Within DFT (PBEsol), epsilon-Ti2N (biaxially strained by +1.2% in the (001) plane) is found to have a DOS near EF (about ±0.2 eV) of 0.473 states/eV per atom, an unscreened plasma energy averaged over polarisation directions of 3.800 eV, a bare in-plane plasma frequency ωp,ab of 3.104 eV, an intraband plasma energy for polarisation parallel to the c axis of 4.904 eV, a direction-averaged ρλ of 12.88 10⁻¹⁶ Ω m² and a basal-plane ρλ of 19.34 10⁻¹⁶ Ω m².
Within DFT (PBEsol), TiAgCuAl (P4mm, no. 99) is found to have a DOS near EF (about ±0.2 eV) of 0.692 states/eV per atom, a Fermi velocity averaged over the Fermi surface of 3.625 10⁵ m/s, a VRH shear modulus G of 52.12 GPa, a polycrystalline Young's modulus (Hill) of 137.9 GPa, an elastic stiffness coefficient c11 of 184.8 GPa and an elastic stiffness coefficient c12 of 87.47 GPa.
Within DFT (PBEsol), hcp Hf (P63/mmc) (at 1.5 GPa) is found to have a DOS near EF (about ±0.2 eV) of 0.789 states/eV per atom, a Fermi velocity averaged over the Fermi surface of 3.533 10⁵ m/s, a VRH shear modulus G of 56.46 GPa, a polycrystalline Young's modulus (Hill) of 146.4 GPa, an elastic stiffness coefficient c11 of 196.4 GPa and an elastic stiffness coefficient c12 of 80.51 GPa. As measured, Hf (P63/mmc) at ambient pressure has a shear modulus of 55.8 GPa (polycrystal average from elastic constants) and a C11 of 181.1 GPa (single crystal, 298 K). As measured, Hf (hexagonal, P63/mmc) at ambient pressure has a Young's modulus of 138 GPa (298 K). As measured, Hf (α, hcp, P63/mmc) at ambient pressure has a C12 of 77.2 GPa (single crystal, 298 K, adiabatic).
cubic Laves phase LuAl2 (Fd-3m) was studied in r2SCAN meta-GGA, where its DOS near EF (about ±0.2 eV) equals 0.542 states/eV per atom, its VRH shear modulus G equals 73.46 GPa, its polycrystalline Young's modulus (Hill) equals 173.7 GPa, its elastic stiffness coefficient c11 equals 200.2 GPa, its elastic stiffness coefficient c12 equals 36.68 GPa and its elastic stiffness coefficient c44 equals 68.41 GPa.
Within r2SCAN+rVV10+SOC, Hf2AlNbN4 (I-4m2, no. 119) is found to have a DOS near EF (about ±0.2 eV) of 0.219 states/eV per atom.
SrRh2 (Fd-3m) was studied in DFT (PBEsol), where its DOS near EF (about ±0.2 eV) equals 1.141 states/eV per atom, its unscreened plasma energy averaged over polarisation directions equals 4.173 eV and its direction-averaged ρλ equals 9.584 10⁻¹⁶ Ω m².
Within PW91, TiCoAg2 (P4mm, no. 99) is found to have a DOS near EF (about ±0.2 eV) of 0.653 states/eV per atom and a Fermi velocity averaged over the Fermi surface of 3.357 10⁵ m/s.
Within DFT (PBE), gamma-TiAl (biaxially strained by -3% in the (001) plane) is found to have a DOS near EF (about ±0.2 eV) of 0.922 states/eV per atom and a Fermi velocity averaged over the Fermi surface of 3.761 10⁵ m/s.